{"formula": "InGa9Sn2", "sg": "P4/mmm", "xc": "r2SCAN", "ρλ product along the least favorable axis [×10⁻¹⁶ Ω m²]": 14.8}